First-principles data

Q: What does DFT (r2SCAN) give for Rb₂Sn₂O₃ [R-3m]?
A: The calculated density is 4.65 g/cc, the energy above the convex hull of competing phases is -62 meV atom⁻¹ and the cohesive energy Ec is 3.93 eV per atom.

Task: estimate the r²SCAN+rVV10, harmonic result for Sr2ZnGe2OS6 [P-421m].
Answer: softest cell-doubling zone-boundary phonon in r2SCAN (imaginary frequencies given as negative) 44 1/cm, r2SCAN frequency of the highest-lying Γ phonon before the LO-TO correction 686 1/cm, min ω_opt(Γ) (r2SCAN, < 0 if imaginary) 63 1/cm, average phonon frequency (r2SCAN) 229 1/cm, zero-point vibrational energy (ZPVE) from the r2SCAN meta-GGA 42.5 meV atom⁻¹ and r2SCAN ratio of the top to the bottom of the first phonon gap (1 if gapless) 1.06

Q: What does r²SCAN+rVV10 give for Bi2CdO2Se2 [P42/nmc]?
A: The magnetic moment per atom is 0.00 μB per atom.

Q: What does linear response in r²SCAN give for La2Ni3ZnSi4 [P-4m2] (spin-orbit: if heavy)?
A: The dimensionless e-ph coupling constant is 0.36.

Task: estimate the r²SCAN+rVV10 result for ScGe3Te6 [P-1].
Answer: calculated density 5.34 g/cc, energy above the convex hull of competing phases 35 meV atom⁻¹ and cohesive energy Ec 3.51 eV per atom

Q: What does hybrid DFT (HSE06) give for Nd2Mo3O12 [C2/c]?
A: The V/N is 14.7 A^3/atom.

Task: estimate the Boltzmann equation in r²SCAN+U result for BaCuZnF7 [P21/c] (remark: without scattering by spins).
Answer: κ_lat anisotropy ratio (max/min) at 300 K from BTE calculations using r2SCAN with a Hubbard U correction 1.22, smallest principal value of the lattice thermal conductivity tensor at 300 K from the Boltzmann transport equation with r²SCAN+U 1.75 W/m·K and isotropically averaged lattice contribution to the thermal conductivity at 300 K (DFT+U, r2SCAN functional) 1.91 W/m·K

Q: What does DFT (r2SCAN) give for Ti₃SiN₂ [P6₃/mmc]?
A: The spin polarization of the current (negative for minority spin) is 0.00 %, the minimum plasma frequency over all directions is 2.99 eV, the plasma frequency maximized over polarization directions is 3.23 eV, the resistivity × mean free path (ρλ) is 17.4 10⁻¹⁶ Ω m², the best-axis resistivity scaling figure of merit ρ0 × λ is 15.9 10⁻¹⁶ Ω m² and the highest ρλ among the transport axes is 21.3 10⁻¹⁶ Ω m².

Task: estimate the DFT (r2SCAN) result for BaAg₂GeS₄ [I222] (no spin).
Answer: calculated density 4.81 g/cc and cohesive energy Ec 3.87 eV per atom
In the lab, BaAg2GeS4 (tetragonal, I-42m) shows a density of 4.898 g/cm³ (calculated from X-ray cell).

Task: estimate the DFT (r2SCAN) result for calcium magnesium oxide (CaMgO₂) [Pmmn].
Answer: calculated density 3.46 g/cc, energy above the convex hull of competing phases 95 meV atom⁻¹ and cohesive energy Ec 5.37 eV per atom

Task: estimate the rev-vdW-DF2 result for Na₂AuAs [Cmcm].
Answer: formation energy -0.49 eV per atom

Q: What does r²SCAN+rVV10 give for SnSi7 [P-43m]?
A: The bulk elastic modulus is 88 GPa.

Task: estimate the DFT (r2SCAN) result for InB₃O₆ [Pca2₁].
Answer: magnetic moment per atom 0.00 μB per atom

Task: estimate the DFT (r2SCAN) result for Na₆Ge₂S₇ [C2/c].
Answer: shear elastic modulus 13 GPa and Young's modulus E 34 GPa

Q: What does ensemble Monte Carlo (on r²SCAN's valleys corrected by HSE06) give for calcium indate (CaIn₂O₄) [Fd-3m] (remark: still rising where the simulation ends)?
A: The maximum electron drift velocity is 2.32 10⁷ cm/s.

Task: estimate the hybrid DFT (HSE06) result for Ba₂HfO₄ [I4/mmm].
Answer: theoretical min. direct gap 5.05 eV and theoretical fundamental gap including spin–orbit effects 4.85 eV